DFT results

| crystal | space group | method | mean bond length between the Sb site and its 4 nearest neighbours [Å] |
|---|---|---|---|
| GaInSbAs | Cm, monoclinic | DFT (r2SCAN) | 2.730 |
| CrCsSb2S7 | C2, monoclinic | hybrid DFT (HSE06) | 2.344 |